{"formula": "diamond cubic Si", "sg": "Fd-3m", "case": "Ag on Si's site next to interstitial H, net spin 2 μB at charge 0 and 1 μB at charge -1", "xc": "HSE06", "remark": "the spin is unsure; such values missed their lab check", "luminescence band width at 0 K for capture of an electron by the defect with charge 0 [eV]": 0.08, "emission FWHM at 0 K for hole capture in charge state -1 [eV]": 0.10}
{"formula": "monoclinic HfO2", "sg": "P21/c", "case": "interstitial B, net spin 0 μB at charge +3 and 1 μB at charge +2, in a metastable form at charge +3", "xc": "HISS", "remark": "one charge is never the lowest (negative U); the host also self-traps holes; such values missed their lab check", "emission FWHM at 0 K for hole capture in charge state +2 [eV]": 0.75}
{"formula": "monoclinic Ga2O3", "case": "Ag_Ga defect, on the Ga site with 6 O neighbours at a mean 2.00 Å, net spin 1 μB at charge +1 and 2 μB at charge 0", "xc": "DD-r2SCAN", "remark": "such values missed their lab check", "luminescence band width at 0 K for capture of an electron by the defect with charge +1 [eV]": 0.59}
{"formula": "GaN", "case": "Nb_Ga defect, net spin 0 μB at charge +2 and 1 μB at charge +1", "xc": "HISS", "remark": "such values missed their lab check", "luminescence band width at 0 K for capture of an electron by the defect with charge +2 [eV]": 0.48, "emission FWHM at 0 K for hole capture in charge state +1 [eV]": 0.49}
{"formula": "beta-Si3N4", "case": "Ag_i defect, net spin 1 μB at charge -2 and 0 μB at charge -3", "xc": "DD-r2SCAN", "remark": "one charge is never the lowest (negative U); such values missed their lab check", "emission FWHM at 0 K for hole capture in charge state -3 [eV]": 0.59}
{"formula": "4H-SiC", "sg": "P6_3mc, #186", "case": "Cl_C defect, on the hexagonal site of C, net spin 0 μB at charge +3 and 1 μB at charge +2, in a metastable form at charge +3", "xc": "DD-r2SCAN", "remark": "such values missed their lab check", "luminescence band width at 0 K for capture of an electron by the defect with charge +3 [eV]": 0.26, "emission FWHM at 0 K for hole capture in charge state +2 [eV]": 0.47}
{"formula": "α-Al2O3", "sg": "R-3c, #167", "case": "P_Al defect, net spin 1 μB at charge +1 and 0 μB at charge 0", "xc": "DD-r2SCAN", "remark": "one charge is never the lowest (negative U); such values missed their lab check", "luminescence band width at 0 K for capture of an electron by the defect with charge +1 [eV]": 0.92, "emission FWHM at 0 K for hole capture in charge state 0 [eV]": 0.83}
{"formula": "zincblende Si0.5Ge0.5", "case": "B_i defect, an ordered alloy, net spin 0 μB at charge +1 and 1 μB at charge 0, in a metastable form at charge 0", "xc": "r2SCAN", "remark": "one charge is never the lowest (negative U); such values missed their lab check", "emission FWHM at 0 K for hole capture in charge state 0 [eV]": 0.17}
{"formula": "AlN", "case": "Be_Al-Va_Al pair, net spin 0 μB at charge -2 and 1 μB at charge -3", "xc": "HSE06", "remark": "the spin is unsure; may be a broken-symmetry spin state; the pair isn't bound at some charges; such values missed their lab check", "luminescence band width at 0 K for capture of an electron by the defect with charge -2 [eV]": 0.55, "emission FWHM at 0 K for hole capture in charge state -3 [eV]": 0.46}
{"formula": "α-quartz SiO2", "sg": "P3221", "case": "Y on Si's site, net spin 2 μB at charge +1 and 1 μB at charge 0", "xc": "DD-r2SCAN", "remark": "it has rearranged away from the named sites; the same atoms are lower as another defect; such values missed their lab check", "luminescence band width at 0 K for capture of an electron by the defect with charge +1 [eV]": 0.63, "emission FWHM at 0 K for hole capture in charge state 0 [eV]": 0.62}
{"formula": "InGaZnO4", "sg": "P2/m, #10", "case": "N_O defect, with its cations ordered, on the O site with 2 Ga + 2 Zn neighbours at a mean 1.99 Å, net spin 2 μB at charge +1 and 1 μB at charge 0, in a metastable form at charge 0", "xc": "HSE06", "remark": "one charge is never the lowest (negative U); such values missed their lab check", "luminescence band width at 0 K for capture of an electron by the defect with charge +1 [eV]": 0.47}